With MACE-MPA-0 (machine-learned potential), we obtain for Te substituting for I (3-fold site) in Zr6CI12 (R-3) (1 in 24) a substitution energy E_sub of 0.57 eV.